[harmonic transition-state theory on r2SCAN+rVV10//rev-vdW-DF2] surface reaction Al(CH3)3F_ads → Al(CH3)2F_ads + CH3_ads on Al3Ta(110), Al termination (remark: the same calculation in rev-vdW-DF2 missed its lab check on barriers): log10(kf/s⁻¹) at 200 °C = 8.8, log10(kf/s⁻¹) at 300 °C = 9.3, log10(kf/s⁻¹) at 400 °C = 9.7, log10 of the reverse rate constant in s⁻¹ at 300 °C, per site at unit coverages = 5.0
[r²SCAN] InGaZnO4 (amorphous), Ga atom (bonded to 4 O; 2.69 Å from the defect) at interstitial H (charge +1; as a hydroxyl; nearest metals In at 2.6 Å, Ga at 2.7 Å, Zn at 2.7 Å, Zn at 2.8 Å and Ga at 3.0 Å) (remark: such values missed their lab check; a learned potential made the glass): C_Q(⁷¹Ga) = 8.7 MHz, η (EFG) = 0.65
[ωB97M-V//ωB97X-D3(BJ)] gas-phase dissociative electron attachment e⁻ + ZrCp(OH)3 → ZrCp(OH)2 + OH⁻ (remark: not checked against measurements): 0 K thermochemical limit for the reaction = 3.33 eV
[r2SCAN+rVV10] amorphous organosilicate dielectric (SiCOH) containing one -CH3 group per silicon atom (simulated as Si22C22O33H66), one He atom, at one cell's bottleneck, centred 1.64 Å from the nearest atom of the undisturbed glass, closest contact He to H 2.29 Å (remark: not checked against measurements; the glass is a bond-switching model; the top is approximate, as no saddle converged): Ea for permeation (highest transition state on the easiest route through the glass vs. the free gas) = 0.09 eV, overall diffusion barrier along the optimal minimum-energy path (MEP) through the glass, referenced to the lowest-energy site = 0.13 eV, zero-point contribution to the permeation barrier = 0.02 eV